With PBE0-D3(BJ), we obtain for the gas-phase reaction V(NtBu)F3 → V(NtBu)F2 + F a V-F distance to the leaving ligand in the reactant of 1.736 Å, a total Wiberg-Mayer bond order to the leaving ligand of 0.78, a relaxed force constant of the bond that breaks of 447 N/m, a Bader charge on the leaving ligand in the reactant of -0.62 e and an electronic dissociation energy to unrelaxed fragments of 519 kJ/mol.